{"compound": "near-interfacial V_O in an amorphous ZrO₂/SiO₂ bilayer, both layers amorphous", "system": "0.6 Å into the amorphous ZrO2 from interface 2, at a site bonded to 1 Si + 2 Zr", "method": "r²SCAN", "remark": "one site in one model; shallow levels aren't counted; the defect moves or rebonds away from this site; includes a wider rearrangement of the stack; a lower structure may be missing", "most stable defect charge state with the Fermi energy at the amorphous ZrO₂ valence-band edge [e]": 2, "q(EF = E_CBM), a-ZrO₂ [e]": -1}
{"compound": "shorted FeCAP made of (001)-oriented Pca21 Hf₀.₅Zr₀.₅O₂ and Mo(110) electrodes", "system": "8 cation planes thick, ordered alloy, bcc Mo strained to fit the film, abrupt single-domain model, polarization counted from cubic fluorite, with Al in place of the metal of the electrode's first plane at its top interface, polarized away from the top interface", "method": "TASK on r2SCAN+rVV10 geometries", "remark": "the same calculation in HSE06 missed its lab check; an electrode reconstructed", "electron barrier height for polarization directed away from the interface [eV]": 1.59, "Φn (P pointing toward the interface) [eV]": 1.78, "Φp (P pointing away from the interface) [eV]": 3.74, "hole barrier height for polarization directed toward the interface [eV]": 3.55}
{"compound": "Si₂Cl₆ on θ-TaN(0001) capped by one full layer of NH standing in for the next N layer", "system": "coverage 1.12 per nm², intact", "method": "rev-vdW-DF2", "remark": "not checked against measurements; an idealized termination", "adsorption energy (negative if bound) [eV]": -0.47}
{"compound": "amorphous indium gallium zinc oxide with an atomic ratio of In:Ga:Zn = 1:2:1", "system": "In atom (neighbours O at 2.09, 2.12, 2.13, 2.16 and 2.34 Å; nearest metal Ga at 3.06 Å; 4.86 Å from the defect) at an O vacancy holding one H (charge 0; as H on metal; the missing O was bonded to 1 In, 1 Ga and 1 Zn; nearest metals Zn at 1.7 Å, Ga at 2.0 Å, In at 2.6 Å, Ga at 3.1 Å and Ga at 3.3 Å)", "method": "LAK on r2SCAN geometries", "remark": "not checked against measurements; a learned potential made the glass; it may ionize in a larger cell; the isotropic part lacks core polarization; this form is never the stable one in HSE06", "¹¹⁵In hyperfine tensor average (Axx + Ayy + Azz)/3 [MHz]": 218, "smallest-magnitude eigenvalue of the In-115 hyperfine matrix [MHz]": 217, "¹¹⁵In HFCC (intermediate-magnitude principal component) [MHz]": 217, "¹¹⁵In HFCC (largest-magnitude principal component) [MHz]": 221}